First-principles data

Calculations on VMoIr6 [Fm-3m] with LDA yield a longitudinal wave velocity of the polycrystalline aggregate of 5.970 km s⁻¹, a polycrystalline transverse sound velocity of 3.523 km s⁻¹ and an elastic-constant Debye temperature TD of 486.0 K. Calculations on CaHe2ZrF6 [Fm-3m] with PET-MAD-S 1.6 (machine-learned potential) yield a longitudinal wave velocity of the polycrystalline aggregate of 5.266 km s⁻¹, a polycrystalline transverse sound velocity of 2.432 km s⁻¹ and an elastic-constant Debye temperature TD of 324.6 K. Calculations on Ca2NiAuIn4 [Amm2] with HSE06 yield a longitudinal wave velocity of the polycrystalline aggregate of 3.874 km s⁻¹, a polycrystalline transverse sound velocity of 2.224 km s⁻¹ and an elastic-constant Debye temperature TD of 259.5 K. Calculations on MnNi5 [Cmmm] with PBEsol yield a longitudinal wave velocity of the polycrystalline aggregate of 6.220 km s⁻¹, a polycrystalline transverse sound velocity of 3.418 km s⁻¹ and an elastic-constant Debye temperature TD of 515.5 K. Calculations on Ag3TlTiS4 [P-43m] with PET-OMat-S (machine-learned potential) yield a longitudinal wave velocity of the polycrystalline aggregate of 3.002 km s⁻¹, a polycrystalline transverse sound velocity of 1.192 km s⁻¹ and an elastic-constant Debye temperature TD of 134.9 K. With MACE-MPA-0 (machine-learned potential), we obtain for TaTi3C4 [Pm-3m] a longitudinal wave velocity of the polycrystalline aggregate of 8.941 km s⁻¹, a polycrystalline transverse sound velocity of 5.446 km s⁻¹ and an elastic-constant Debye temperature TD of 819.8 K. With PET-OMAD-S (machine-learned potential), we obtain for MgGa3 [Pm-3m] a longitudinal wave velocity of the polycrystalline aggregate of 3.584 km s⁻¹, a polycrystalline transverse sound velocity of 1.506 km s⁻¹ and an elastic-constant Debye temperature TD of 194.5 K. With SevenNet-0 (machine-learned potential), we obtain for LiPbIrH6 [F-43m] (remark: doubtful: the cell is unstable against strain in DFT) a longitudinal wave velocity of the polycrystalline aggregate of 2.776 km s⁻¹, a polycrystalline transverse sound velocity of 1.073 km s⁻¹ and an elastic-constant Debye temperature TD of 166.6 K. Calculations on KRbLi2Cd2O4 [Cm] with PBEsol yield a longitudinal wave velocity of the polycrystalline aggregate of 4.662 km s⁻¹, a polycrystalline transverse sound velocity of 2.548 km s⁻¹ and an elastic-constant Debye temperature TD of 344.4 K. With HSE06, we obtain for ordered TiAuIn1.5Ga0.5 [Fmmm] a longitudinal wave velocity of the polycrystalline aggregate of 4.096 km s⁻¹, a polycrystalline transverse sound velocity of 2.080 km s⁻¹ and an elastic-constant Debye temperature TD of 263.0 K. Calculations on Sc2Zn2Sn [Cmmm] with PBEsol yield a longitudinal wave velocity of the polycrystalline aggregate of 4.921 km s⁻¹, a polycrystalline transverse sound velocity of 2.795 km s⁻¹ and an elastic-constant Debye temperature TD of 349.2 K. With PBEsol, we obtain for CaRhZn [Imma] a longitudinal wave velocity of the polycrystalline aggregate of 4.734 km s⁻¹, a polycrystalline transverse sound velocity of 2.421 km s⁻¹ and an elastic-constant Debye temperature TD of 310.9 K. Calculations on BeMg2ZnTe4 [P-42m] with PBEsol yield a longitudinal wave velocity of the polycrystalline aggregate of 3.877 km s⁻¹, a polycrystalline transverse sound velocity of 1.980 km s⁻¹ and an elastic-constant Debye temperature TD of 215.1 K. Calculations on ScAuCu [Cmcm] with PBEsol yield a longitudinal wave velocity of the polycrystalline aggregate of 4.293 km s⁻¹, a polycrystalline transverse sound velocity of 2.115 km s⁻¹ and an elastic-constant Debye temperature TD of 275.7 K. With optPBE-vdW, we obtain for ordered BiTa0.5Nb0.5O4 [P2] a longitudinal wave velocity of the polycrystalline aggregate of 4.633 km s⁻¹, a polycrystalline transverse sound velocity of 2.460 km s⁻¹ and an elastic-constant Debye temperature TD of 341.7 K. Calculations on Y2MnCo2 [Immm] with PBEsol yield a longitudinal wave velocity of the polycrystalline aggregate of 4.453 km s⁻¹, a polycrystalline transverse sound velocity of 2.059 km s⁻¹ and an elastic-constant Debye temperature TD of 268.1 K. With PBEsol, we obtain for TaTiRh4Al6 [I4/mmm] a longitudinal wave velocity of the polycrystalline aggregate of 6.274 km s⁻¹, a polycrystalline transverse sound velocity of 3.515 km s⁻¹ and an elastic-constant Debye temperature TD of 482.1 K. Calculations on ordered Ga0.5Al0.5BP2 [Amm2] with PBEsol yield a longitudinal wave velocity of the polycrystalline aggregate of 8.288 km s⁻¹, a polycrystalline transverse sound velocity of 4.941 km s⁻¹ and an elastic-constant Debye temperature TD of 652.0 K. With HSE12s, we obtain for La6Sn2ON [Fm-3m] a longitudinal wave velocity of the polycrystalline aggregate of 4.374 km s⁻¹, a polycrystalline transverse sound velocity of 2.489 km s⁻¹ and an elastic-constant Debye temperature TD of 277.4 K. Calculations on Ga3BAsBi3 [Cm] with PBEsol yield a longitudinal wave velocity of the polycrystalline aggregate of 3.579 km s⁻¹, a polycrystalline transverse sound velocity of 2.016 km s⁻¹ and an elastic-constant Debye temperature TD of 225.1 K. Calculations on TaAgCu4 [F-43m] with PET-OMAD-S (machine-learned potential) yield a longitudinal wave velocity of the polycrystalline aggregate of 4.766 km s⁻¹, a polycrystalline transverse sound velocity of 2.470 km s⁻¹ and an elastic-constant Debye temperature TD of 349.9 K. Calculations on PtInSi [F-43m] with PET-MAD-S 1.6 (machine-learned potential) yield a longitudinal wave velocity of the polycrystalline aggregate of 3.874 km s⁻¹, a polycrystalline transverse sound velocity of 1.451 km s⁻¹ and an elastic-constant Debye temperature TD of 183.6 K. With PBEsol, we obtain for Hf2ZrN [C2] a longitudinal wave velocity of the polycrystalline aggregate of 4.816 km s⁻¹, a polycrystalline transverse sound velocity of 2.623 km s⁻¹ and an elastic-constant Debye temperature TD of 337.2 K. Calculations on Sc2HfN2 [Immm] with PBEsol yield a longitudinal wave velocity of the polycrystalline aggregate of 6.617 km s⁻¹, a polycrystalline transverse sound velocity of 3.920 km s⁻¹ and an elastic-constant Debye temperature TD of 541.0 K. Calculations on Ca2Ru [Fm-3m] with PET-OMAD-S (machine-learned potential) yield a longitudinal wave velocity of the polycrystalline aggregate of 3.827 km s⁻¹, a polycrystalline transverse sound velocity of 1.484 km s⁻¹ and an elastic-constant Debye temperature TD of 169.8 K. Calculations on ordered CoPSe0.75S0.25 [R3] with PBEsol+U yield a longitudinal wave velocity of the polycrystalline aggregate of 7.086 km s⁻¹, a polycrystalline transverse sound velocity of 4.398 km s⁻¹ and an elastic-constant Debye temperature TD of 601.7 K. With PBEsol, we obtain for Mg3Zn3SSe2Te3 [Pm] a longitudinal wave velocity of the polycrystalline aggregate of 4.093 km s⁻¹, a polycrystalline transverse sound velocity of 2.042 km s⁻¹ and an elastic-constant Debye temperature TD of 228.6 K. With PBEsol, we obtain for CaAg4Au [R3m] a longitudinal wave velocity of the polycrystalline aggregate of 3.744 km s⁻¹, a polycrystalline transverse sound velocity of 1.808 km s⁻¹ and an elastic-constant Debye temperature TD of 226.0 K. With PET-MAD-S 1.6 (machine-learned potential), we obtain for SrCu4Ag [F-43m] a longitudinal wave velocity of the polycrystalline aggregate of 3.713 km s⁻¹, a polycrystalline transverse sound velocity of 1.823 km s⁻¹ and an elastic-constant Debye temperature TD of 241.7 K. Calculations on GdSnO [C2/m] with PBEsol yield a longitudinal wave velocity of the polycrystalline aggregate of 3.973 km s⁻¹, a polycrystalline transverse sound velocity of 2.137 km s⁻¹ and an elastic-constant Debye temperature TD of 259.1 K. Calculations on ordered Cd0.2Mg0.4Zn0.4S0.2Te0.8 [Cm] with PBEsol yield a longitudinal wave velocity of the polycrystalline aggregate of 3.772 km s⁻¹, a polycrystalline transverse sound velocity of 1.879 km s⁻¹ and an elastic-constant Debye temperature TD of 204.1 K. Calculations on AgInGa4TeS3Se4 [Cm] with PBEsol yield a longitudinal wave velocity of the polycrystalline aggregate of 3.527 km s⁻¹, a polycrystalline transverse sound velocity of 1.879 km s⁻¹ and an elastic-constant Debye temperature TD of 215.2 K.